DFT results

compound; case; functional; remark; isotropic ²⁹Si hyperfine coupling a [MHz]; axial ²⁹Si hyperfine coupling b (A∥ = a + 2b) [MHz]
Si-I; Mg on a lattice site, charge 0, spin 1, about C3v symmetry, nucleus: Si with 3 Si at 2.32 to 2.33 Å and 1 Mg at 2.61 Å, with the most spin, mean of 3 alike; PBEsol on HSE06 geometries; the isotropic part lacks core polarization; -25.8; -13.1